According to the study of a defect in HSE06 (with r²SCAN's lattice and size correction), O vacancy in TiO2-II (Pbcn) has a distance of the anion vacancy's deepest level from a band edge, by HSE06 of 0.67 eV. According to the study of a defect in HSE06 (with r²SCAN+rVV10's lattice and size correction), Te vacancy in CsAgTe (Pmma) has a distance of the anion vacancy's deepest level from a band edge, by HSE06 of 0.67 eV and a defect's donor level by HSE06, below the conduction-band bottom of 1.54 eV.